According to rVV10, a sheet of MoWTe4 (space group C2/m) (2 layers) has a cleavage energy Ecl of 0.47 J m-2.

According to DFT (PBEsol), the (10-10) surface of SiC (space group P63/mmc) (7.4 Å film) has a density of states N(E) averaged over approximately EF ± 0.2 eV of 0.430 states/eV per atom.

At the r2SCAN meta-GGA level, BaSnGe2 (space group Cmcm) (remark: doubtful: it includes the strain energy of another functional's geometry) shows an excess enthalpy over a mechanical mixture of P63/mmc BaSn3 and P63/mmc BaGe3 of 27.70 meV/atom.

According to DFT (PBEsol), Co4AlSiO8 (space group F-43m) has a density of states N(E) averaged over approximately EF ± 0.4 eV of 0.635 states/eV per atom, a spin polarization ratio near the Fermi energy of -79.26 %, a maximum local spin moment of 2.687 Bohr magnetons and an excess enthalpy over a mechanical mixture of Fd-3m Co2AlO4 and Fd-3m Co2SiO4 of -2.696 meV/atom.

At the SevenNet-0+D3(BJ) (machine-learned potential) level, layered α-lithium metaaluminate(11-20) surface (5.6-Å-thick slab) shows a surface energy per unit area of 2.32 J m-2.

According to r2SCAN meta-GGA, a neutral Si vacancy (site 5 of 5) in Ge7Si5 (space group R3) (24-atom cell) has an average outward displacement of the defect's nearest neighbors of -0.184 Å and a maximum displacement of a host atom from its unrelaxed position of 0.349 Å.

According to DFT (PBEsol), Pb substituting for In in a sheet of InGaSe2 (1 in 9) has a ΔE_sub of 1.41 eV.

According to SevenNet-0 (machine-learned potential), Ge2BiSbTe2Se3 (space group Cm) (remark: doubtful: the cell and its end members may not have kept one structure) has an excess enthalpy over a mechanical mixture of Cm Ge2BiSbTe5 and Cm Ge2BiSbSe5 of -7.779 meV/atom.

According to DFT (PBE), Ru substituting for Co in CoCuAl2 (space group P4/mmm) (12.5% Ru) has a density of states N(E) averaged over approximately EF ± 0.4 eV of 0.383 states/eV per atom, a spin polarization ratio near the Fermi energy of 0.35 %, a net μ_spin per cell of 3.329 Bohr magnetons and a maximum local spin moment of 0.638 Bohr magnetons.

According to optB88-vdW, a sheet of 1T-TiSe2 (space group P-3m1) (1 layer) has an electron work function of 5.52 eV.

At the DFT (PBEsol) level, substitutional vanadium on the W site in WMoS4 (space group P-6m2) (1 out of 4) (remark: doubtful: it includes the strain energy of another functional's geometry) shows a ΔE_sub of -0.08 eV.

According to PBE+D3, substitutional As on the Se site (site 4 of 7) in Al8Se7S (space group P3m1) (1 out of 28) (remark: doubtful: it includes the strain energy of another functional's geometry) has a ΔE_sub of 1.90 eV.

At the DFT (PBE) level, WMoSi4 (space group Cmmm) (remark: without LO-TO splitting) shows a top zone-centre optical mode of 431 1/cm.

According to DFT (PBEsol), zircon-type yttrium orthophosphate has a heat of formation of -3.16 eV/atom.

According to PBEsol+D3, zinc blende gallium(III) nitride(110) surface (7.9-Å-thick slab) has an E_vac − E_CBM of 4.10 eV. As measured, GaN (P63mc) has an electron affinity of 4.1 eV.

According to r2SCAN+D3(BJ), an ultrathin sheet of alpha-arsenic(III) telluride (space group C2/m) (1L) has a ⟨dNN⟩ of 2.698 Å, a thickness excluding van der Waals radii of 6.138 Å, a unit cell dimension a of 4.002 Å and a lattice parameter b of 10.12 Å.

According to DFT (PBEsol), substitutional Sb on the Si site (next to 4 Ge) in Ge3Si2C (space group P3m1) (1 out of 8) has a density of states N(E) averaged over approximately EF ± 0.4 eV of 0.161 states/eV per atom.

According to DFT (PBEsol), a neutral Zr vacancy (site 1 of 2) in HfZr3Ti2N6 (space group P-3m1) (48-atom cell) has an average outward displacement of the defect's nearest neighbors of 0.053 Å and a maximum displacement of a host atom from its unrelaxed position of 0.101 Å.

At the DFT (PBE) level, a neutral Ti-site vacancy in TiW2 (space group Cmmm) (36-atom host supercell) shows a maximum displacement of a host atom from its unrelaxed position of 0.103 Å.

According to PBE0@PBE, the (11-20) surface of wurtzite BeO (space group P63mc) (5.4 Å film) has a computed bandgap of 8.23 eV. When bulk BeO (P63mc) is measured, the band gap is 10.4 eV.

According to DFT (PBE), the (010) facet of mattagamite (cobalt ditelluride) (6.3-Å-thick slab) has an electron work function of 4.79 eV.

According to DFT (PBEsol), HfZrAl2N4 (space group P2/m) has a computed bandgap of 0.00 eV.

At the HSE06 hybrid DFT level, CdHg2Se3(11-20) surface (space group P3m1) (4.3-Å-thick slab) shows a computed bandgap of 2.16 eV.

According to PBEsol+D3, Na2GaAlO4 (space group Pc) has a computed largest spacing between adjacent energy levels near the Fermi level of 3.267 eV and a computed energy separation between the highest filled and lowest empty states of 3.267 eV.

At the PBE0@PBE level, Zn2STe(11-20) surface (space group R3m) (6.1-Å-thick slab) shows a computed bandgap of 3.31 eV. When bulk ZnS0.5Te0.5 (alloy) is measured, the band gap is 2.36 eV.

At the PET-OMat-S (machine-learned potential) level, substitutional Sb on the S site in MgPbSSe (space group R3m) (1 out of 7) shows a ΔE_sub of 2.31 eV.

At the DFT (PBEsol) level, LaMnAs (space group P4/nmm) (remark: without LO-TO splitting) shows a top zone-centre optical mode of 278 1/cm.

At the PET-OMAD-S (machine-learned potential) level, TiTa6 (space group R-3) shows a cell volume per atom of 17.5 Å³/atom.

At the PW91 level, the (001) surface of B33 ZrNi (space group Cmcm) (4.1 Å film) shows a density of states N(E) averaged over approximately EF ± 0.2 eV of 1.062 states/eV per atom.

At the DFT (PBEsol) level, MnFe2Pd4Ni5 (space group Pmm2) shows a density of states N(E) averaged over approximately EF ± 0.4 eV of 0.830 states/eV per atom, a spin polarization ratio near the Fermi energy of -41.64 % and a maximum local spin moment of 3.436 Bohr magnetons.

At the DFT (PBE) level, Sn2PbGe8Si3 (space group Cm) (remark: doubtful) shows a density of states N(E) averaged over approximately EF ± 0.4 eV of 0.108 states/eV per atom.

At the DFT (PBEsol) level, MnCoNi(11-20) surface (space group P3m1) (4.9-Å-thick slab) (remark: doubtful) shows a magnetic moment per atom of 0.62 μ_B/atom.